Crystal, Symmetry, Case, Method, Remark, Result
amorphous tin zinc oxide (Sn:Zn = 1:1 in atomic ratio) with interstitial hydrogen, -, -, DD-PBE0, a learned potential made the glass; not checked against measurements; in r2SCAN it would probably ionise first at some sites, "standard deviation over sites of the lowest single-hop migration barrier for H moving between metal atoms, charge state -1 0.47 eV"
the aqueous oxidation of the Si-Ge bond of Si(GeH3)(OH)2-GeH3 (a cluster model of SiGe) by HO2⁻, -, "1 further explicit water, etchant at 1 mol/L, multistep oxidation", LC-ωPBE-D3(BJ)/SMD//B3LYP-D4, this method missed its lab check; the change with temperature is unreliable; with so few waters the barrier may be far off; ωB97M-V's barriers for Ge and SiGe are far above those from measured etch rates, log10 of the Eyring rate constant per bond (s⁻¹) at 80 °C and 1 M etchant 7.4
the gas-phase protolysis Sc(OH)2Br + H2O → Sc(OH)3 + HBr, -, -, collision-limit rate theory on ωB97M-V//ωB97X-D3(BJ), "this method missed its lab check on rates; no saddle was found, and the real rate may be far lower; a structure keeps a stray imaginary mode", "log10 rate constant (upper bound, cm3 molecule-1 s-1, 100 °C, high-P limit) -16.7; log10 rate constant (upper bound, cm3 molecule-1 s-1, 200 °C, high-P limit) -15.1; log10 rate constant (upper bound, cm3 molecule-1 s-1, 300 °C, high-P limit) -14.1; log10 rate constant (upper bound, cm3 molecule-1 s-1, 400 °C, high-P limit) -13.4"
"aqueous Si–C bond cleavage by H2O, assisted by NH3, in the low-k organosilicate model cluster Si(OSiH3)2(OH)-CH3", -, "microsolvated by 3 extra waters, 1 mol/L etchant, associative route", LC-ωPBE-D3(BJ)/SMD//B3LYP-D4, this method missed its lab check; the change with temperature is unreliable, log10 of the Eyring rate constant per bond (s⁻¹) at 80 °C and 1 M etchant -13.8
RhAl, Pm-3m, "P trapped at a vacancy of Al, P next to 8 Rh and 6 Al", r2SCAN, -, "ħω_min of the three P normal modes (frozen host) 27 meV; P vibrational energy ħω (middle of three modes, frozen host lattice) 27 meV; highest vibrational mode energy ħω of P (host atoms fixed) 27 meV"
"SiH2Cl2* → SiH2Cl* + Cl* on NbSi2(10-12), Si-terminated, 3.9 N(CH3)2 nm⁻² precoverage", -, lateral cell area: 1.53 nm², RPBE//rev-vdW-DF2, not checked against measurements; an adsorbed state may be short-lived; it may split as it lands; the surface itself rearranges, ΔE_rxn (species adsorbed separately) 0.36 eV
ordered Hf0.5Zr0.5O2, Pc, "Al_Zr-Y_Hf complex, polar orthorhombic phase, Hf and Zr in alternate (001) planes, charge -1, spin 1/2, about C1 symmetry, nucleus: Zr with 7 O at 2.02 to 2.40 Å, 2.4 Å from the atom with the most spin", HSE06, this charge is never the stable one; the isotropic part lacks core polarization, ⁹¹Zr dipolar hyperfine term T (A∥ = a_iso + 2T) -0.23 MHz
TiN(001)/m-ZrO2(010)/TiN(001) (+5.5 O/nm²), -, O atom (bonded to 1 Mg at 1.99 Å and 2 Zr at 2.00 to 2.05 Å; bonded to the added Mg; 4.2 Å into the monoclinic ZrO2(010) from the electrode's outer plane) at Mg on Zr's site (3.2 Å into the monoclinic ZrO2(010) from the electrode's outer plane) in a stack, r2SCAN ΔSCF, atoms' shifts narrowly missed their lab check; one small model of the interface; includes a wider rearrangement of the stack; the shift's zero is unsure by a few tenths of an eV, O 1s XPS chemical shift relative to the average binding energy 3–5.5 Å from the metal electrode in defect-free monoclinic ZrO2(010) -0.67 eV
the reaction TiCl2* → TiCl* + Cl* on Si/Ti-terminated Ti5Si3(0001), -, -, optB88-vdW//rev-vdW-DF2, the same calculation in rev-vdW-DF2 missed its lab check; the program warned about an electronic state, activation energy from the adsorbed reactant 0.33 eV
Ga2O3 in the amorphous state, -, "O atom (bonded to 4 Ga at 1.87 to 2.18 Å), defect-free, melt-quenched sample 8", HSE06 on r2SCAN geometries, such values missed their lab check; a learned potential made the glass, ¹⁷O quadrupolar coupling constant C_Q 3.03 MHz
m-HfO2, -, "Sn_Hf-Sn_Hf complex, q = +1, S = 1/2, approximately C1 symmetry", PBEsol on HSE06 geometries, -, net unpaired spin on all hafnium atoms combined -0.04 electrons; net unpaired spin on all oxygen atoms combined 1.05 electrons; net unpaired spin on all tin atoms combined -0.01 electrons
reaction Sc(CH3NCH2)(N(CH3)2)* → Sc(N(CH3)2)* + CH3NCH2* on Sc/Si-terminated ScSi(010) (axes c < a < b), -, -, harmonic transition-state theory on optB88-vdW//rev-vdW-DF2, the same calculation in rev-vdW-DF2 missed its lab check on barriers, base-10 logarithm of the forward reaction rate constant in s⁻¹ at 200 °C -8.4; base-10 logarithm of the forward reaction rate constant in s⁻¹ at 300 °C -4.6; base-10 logarithm of the forward reaction rate constant in s⁻¹ at 400 °C -1.9; log10 of the backward rate constant in site⁻¹ s⁻¹ at 300 °C and unit coverages 9.5